{"compound": "LiCo2B2", "space_group": "I4/mmm", "method": "DFT (r2SCAN)", "net spin moment [μB per atom]": 0.00}
{"compound": "Th2BiLa2O3NTe", "space_group": "Pm", "method": "hybrid DFT (HSE06)", "average volume per atom [Å3/atom]": 22.0}
{"compound": "mercurous molybdate", "space_group": "P2/c", "method": "r²SCAN with independent particles and HSE06's gap", "νd": 17.2, "spread of the absorption onset energy E_onset between polarisations [eV]": 0.31, "ion-clamped dielectric constant within the independent-particle approximation (IPA)": 4.07, "theoretical maximum solar cell efficiency for a film 500 nm thick [%]": 0.0, "absorption coefficient at 589 nm [per μm]": 0.00}
{"compound": "AlZn2CuPd2", "space_group": "Pmc21", "method": "r²SCAN, for the best-conducting or the mean polarisation", "remark": "above a zero of ε1 at 2.85 eV that is too damped to count", "lowest plasmon energy ħω_p (highest-conductivity or averaged polarization) [eV]": 13.80}